First-principles data

Formula & Space group & Case & Method & Substitution energy [eV] \\
\hline
Ti$_{2}$V$_{2}$GeSi & #99 & point defect Zr$_{V}$, 1 of 8 replaced & DFT (PBEsol) & 0.8 \\